Computed values

According to HSE06-D3(BJ) on r2SCAN+rVV10 geometries, a bilayer of α-In2Se3 (fourfold side down) on α-In2Se3 (fourfold side up) midway between AcBbA BcCaB and AcBbA CaAbC stacking (at +1% biaxial strain, sites lettered from the bottom, anions in capitals) (remark: not checked against measurements; a layer's own planes slip at some shifts, so it may keep its form only by symmetry; sensitive to the layer spacing, which this method didn't relax) has an interlayer sliding energy measured from the AcBbA BcCaB registry of 33.47 meV per unit cell.
According to r2SCAN+rVV10, a bilayer of α-In2Se3-type Ga2Se3 (fourfold side down) on α-In2Se3-type Ga2Se3 (fourfold side up) in AcBbA AbBcA stacking (sites lettered from the bottom, anions in capitals) (remark: not checked against measurements) has an interlayer sliding energy measured from the AcBbA BcCaB registry of 72.56 meV per unit cell and an interlayer spacing d (between the facing atomic planes) of 3.978 Å.